Computed values

- BaCaCl4 (space group I41/a): r2SCAN+rVV10 atomic volume 29.0 Å³/atom
- CuOPTh (space group No. 129): r2SCAN+rVV10 atomic volume 15.6 Å³/atom
- HoP$_2$Rh$_2$ (space group No. 129): r2SCAN meta-GGA (remark: 4f levels left out) calculated energy band gap 0.00 eV
- AgLuSn (space group No. 189): r2SCAN meta-GGA shear modulus 44 GPa, Young's modulus of elasticity 112 GPa
- MgTe$_3$Zn$_2$ (space group No. 9): r2SCAN+rVV10 ΔH$_f$ -0.68 eV per atom
- Li$_2$Se$_3$Si (space group No. 36): r2SCAN+D4 wavenumber of the softest optical phonon 54 cm⁻¹, frequency of the highest optical mode at the Γ point (LO–TO splitting included) 499 cm⁻¹, total hyperbolic bandwidth 130 cm⁻¹, wavenumber of the lowest infrared-active vibration 296 cm⁻¹
- AcO$_4$Ta (space group No. 36): HSE06 hybrid DFT calculated energy band gap 4.78 eV
- Fe8In2Si (space group C2/m): r2SCAN meta-GGA largest site-resolved magnetic moment 2.78 Bohr magnetons, magnetisation μ$_{0M}$ 1.63 T, magnitude of the spin polarization at the Fermi level 13 %, energy by which FM order is favored over the best competing order 45 meV per magnetic atom
- SrIr3Ga2 (space group P6/mmm): r2SCAN meta-GGA hyperbolic window width ΔE 0.00 eV, C* value in CIELAB colour space 10, perceptual lightness L* 84, redness (a*) 3, b* 10, lowest principal plasma energy 3.92 eV
- spiroffite-type Co$_2$O$_8$Te$_3$: r2SCAN+U+rVV10 ρ 5.59 g/cm3, signed distance to the hull of all other phases (positive above) -23 meV atom⁻¹
- Mg$_5$S$_4$Se (space group No. 166): r2SCAN meta-GGA bulk modulus 77 GPa
- F$_6$MgNi$_2$ (space group No. 136): r2SCAN+U shear modulus 47 GPa, Young's modulus of elasticity 125 GPa